Calculated properties

Crystal; Space group; Method; Elastic constant (C11) [GPa]; Elastic constant (C12) [GPa]; Elastic constant (C44) [GPa]
Y3Sb5O12; I-43m; DFT-r2SCAN; 147; 34.1; 41.9